Calculated properties

Compound	Case	Theory	Remark	Lower limit of log10 of the uptake rate on O-covered Ru over that on Si3N4 (250 °C)	Lower limit of log10 of the uptake rate on O-covered Ru over that on Si3N4 (400 °C)	Lower limit of log10 of the uptake rate on O-covered Ru over that on Si3N4 (550 °C)	Upper limit of log10 of the uptake rate on O-covered Ru over that on Si3N4 (250 °C)	Upper limit of log10 of the uptake rate on O-covered Ru over that on Si3N4 (400 °C)	Upper limit of log10 of the uptake rate on O-covered Ru over that on Si3N4 (550 °C)
Ru(0001), with a quarter layer of O in hcp hollows (2×2) versus amorphous Si3N4 with 4.3 NH2 and 4.3 NH per nm²	initial uptake of MoF6 with no inhibitor, precursor at 10 Pa	transition-state theory on rev-vdW-DF2//r2SCAN+rVV10 (no better than guessing on published processes)	this method missed its lab check on sticking probabilities; first steps on ideal surfaces, not a film's selectivity; one patch of a glass that a learned potential made; the limits are for a further step that takes 1 s or no time; the slab has a lower form; this approach missed its lab check on selectivity	-0.6	-2.8	-4.2	2.2	2.4	2.3